| compound | symmetry | case | functional | remark | result |
|---|---|---|---|---|---|
| ferroelectric orthorhombic HfO₂ | - | defect pair of a H interstitial defect and interstitial O, charge 0, spin 1/2, about C1 symmetry, nucleus: O with 1 H at 0.99 Å and 3 Hf at 2.14 to 2.40 Å, part of the defect, 2.29 Å from the atom with the most spin | HSE06 hybrid DFT | this charge is never the stable one; the electron may be partly the host's own | ¹⁷O Fermi contact term -10.2 MHz; anisotropic ¹⁷O hyperfine coupling constant b (A∥ = a + 2b) -2.92 MHz; nuclear quadrupole coupling constant of ¹⁷O -4.56 MHz; ηQ 0.28; local spin population from Voronoi analysis 0.014 electrons; spin-up minus spin-down s occupation in the atom's PAW sphere 0.001 electrons |
| α-quartz SiO₂ | P3₂21 | O-site C, charge 0, spin 1, about C1 symmetry, nucleus: O with 2 Si at 1.61 to 1.62 Å, 2.78 Å from the atom with the most spin | DD-PBE0 on HSE06 geometries | - | ¹⁷O Fermi contact term -8.32 MHz; anisotropic ¹⁷O hyperfine coupling constant b (A∥ = a + 2b) -2.53 MHz; nuclear quadrupole coupling constant of ¹⁷O -5.29 MHz; local spin population from Voronoi analysis 0.033 electrons |